Calculated properties

- RbK2I3 (space group #164), (10-10) surface, 13.1 Å thick layer: HSE03 calculated minimum direct energy gap 3.317 eV
- Zn5S2SeTe2 (space group #8), (010) surface, 6.0 Å thick layer: GAM calculated minimum direct energy gap 2.117 eV